DFT results

Within r2SCAN meta-GGA, TiAlGe (P4/nmm) is found to have a shear modulus of elasticity of 72 GPa and a Young's modulus of 178 GPa.